- paratellurite (tellurium dioxide), interstitial Zn: hybrid DFT (HSE06) distance between Zn and its nearest neighbor O in the -2 charge state 1.92 Å